Calculated properties

glassy InGaZnO4, Zn atom (neighbours O at 1.98, 2.12, 2.14 and 2.20 Å; H at 1.64 Å; nearest metal Zn at 2.69 Å; 1.64 Å from the defect) at an O vacancy holding one H (charge -1; as H on metal; the missing O was bonded to 1 In, 1 Ga and 2 Zn; nearest metals Zn at 1.9 Å, Zn at 2.1 Å, In at 2.7 Å, Ga at 2.7 Å and Zn at 3.1 Å) by HSE06 ΔSCF on r²SCAN geometries (remark: not checked against measurements; a learned potential made the glass; metals trap two of the electrons, and in HSE06 such forms are almost never as stable as charge +1; without the cell's charged background, about 0.2 eV higher per unit of positive charge) => core-level Zn 2p binding-energy shift (relative to its element's mean in the defect-free film) -0.01 eV
Ga-Zn-O in the amorphous phase (Ga:Zn at. ratio 1:1), Zn atom (with a share of the trapped electrons; neighbours O at 1.87, 1.91 and 2.28 Å; nearest metal Ga at 2.51 Å; 1.9 Å from the defect) at an O vacancy holding one H (charge -1; as H on metal; the missing O was bonded to 2 Ga and 2 Zn; nearest metals Ga at 1.5 Å, Ga at 1.6 Å, Zn at 1.9 Å, Zn at 2.4 Å and Zn at 2.9 Å) by r²SCAN ΔSCF (remark: not checked against measurements; a learned potential made the glass; metals trap two of the electrons, and in HSE06 such forms are almost never as stable as charge +1; without the cell's charged background, about 0.2 eV higher per unit of positive charge) => core-level Zn 2p binding-energy shift (relative to its element's mean in the defect-free film) -0.19 eV
amorphous phase of In-Ga-Zn-O with 10:1:1 cation stoichiometry, Zn atom (neighbours O at 1.95, 2.01 and 2.03 Å; H at 1.61 Å; nearest metal Ga at 2.91 Å; 1.61 Å from the defect) at an O vacancy holding two H (charge 0; as two H on metals; the missing O was bonded to 2 In, 1 Ga and 1 Zn; nearest metals Ga at 2.2 Å, Zn at 2.2 Å, In at 2.2 Å, In at 2.3 Å and In at 3.6 Å) by LAK ΔSCF on r²SCAN geometries (remark: not checked against measurements; a learned potential made the glass) => core-level Zn 2p binding-energy shift (relative to its element's mean in the defect-free film) 0.22 eV
amorphous phase of In-Ga-Zn-O with 1:1:4 cation stoichiometry, Zn atom (neighbours O at 1.87, 1.88, 2.07 and 2.21 Å; nearest metal Zn at 2.88 Å; 2.3 Å from the defect) at an O vacancy (charge +2; the missing O was bonded to 1 Ga and 3 Zn; nearest metals Zn at 1.8 Å, Zn at 2.3 Å, Zn at 2.3 Å, Ga at 2.3 Å and Ga at 3.2 Å) by r²SCAN ΔSCF (remark: not checked against measurements; a learned potential made the glass; includes a lasting rearrangement of the glass; without the cell's charged background, about 0.2 eV higher per unit of positive charge) => core-level Zn 2p binding-energy shift (relative to its element's mean in the defect-free film) -0.13 eV
amorphous Ga-Zn oxide (Ga:Zn = 1:2), Zn atom (with a share of the trapped electrons; neighbours O at 2.05, 2.14 and 2.14 Å; nearest metal Ga at 2.46 Å; 2.31 Å from the defect) at interstitial H (charge -1; as a hydroxyl; nearest metals Ga at 2.3 Å, Zn at 2.3 Å, Zn at 2.4 Å, Zn at 2.6 Å and Zn at 2.7 Å) by HSE06 ΔSCF on r²SCAN geometries (remark: not checked against measurements; a learned potential made the glass; metals trap two of the electrons, and in HSE06 such forms are almost never as stable as charge +1; includes a lasting rearrangement of the glass; without the cell's charged background, about 0.2 eV higher per unit of positive charge) => core-level Zn 2p binding-energy shift (relative to its element's mean in the defect-free film) -0.25 eV
Al2O3 on InGaZn4O7 (both amorphous), Zn atom (bonded to 3 O at 1.86 to 1.93 Å; 3.3 Å from the defect's centre; 1.6 Å into the amorphous InGaZn4O7 from the interface) at an O vacancy with 2 N in place of 2 O beside it (charge 0; 1.3 Å into the amorphous Al2O3 from the interface) in a stack by r²SCAN ΔSCF on HSE06 geometries (remark: atoms' shifts narrowly missed their lab check; one small model of the interface; includes a wider rearrangement of the stack; atoms move off their sites) => core-level Zn 2p binding-energy shift (relative to the mean line inside the amorphous InGaZn4O7 without the defect) 0.58 eV
wurtzite ZnO (P63mc), Sn on Zn's site next to a vacancy of O, charge +2, atom: Zn with 3 O at 1.90 to 1.92 Å, 2.2 Å from the defect by HSE06 ΔSCF on r²SCAN geometries (remark: such values missed their lab check, which had only other elements) => core-level Zn 2p binding-energy shift (relative to the perfect crystal) 1.50 eV
diamond cubic Si (Fd-3m, No. 227), Cu-Zn pair (Cu(i)–Zn(Si)), charge -1, atom: Zn with 4 Si at 2.27 to 2.44 Å and 1 Cu at 2.30 Å, part of the defect by r²SCAN ΔSCF (remark: such values missed their lab check, which had only other elements; one k-point can split like atoms by about 0.3 eV) => core-level Zn 2p binding-energy shift (relative to Zn on Si's site at charge -2) 0.70 eV, initial-state part of the Zn 2p shift (relative to Zn on Si's site at charge -2) 0.66 eV, final-state (screening) part of the Zn 2p shift (relative to Zn on Si's site at charge -2) 0.04 eV